DFT results

LiV$_2$OF$_7$ (Cm) | r2SCAN meta-GGA | net moment 0.2 μB per atom
MoPI (P$\bar{6}$m2), 6 GPa | PW91 | density of states within about 0.2 eV of the Fermi level 0.555 states/eV per atom
KAg$_3$Li$_4$S$_4$ (P$\bar{4}$3m) | HSE06@PBE | calculated smallest direct gap 1.992 eV
Sb2STe2, sheet | PBE+D2 (remark: doubtful) | electron affinity 4.8 eV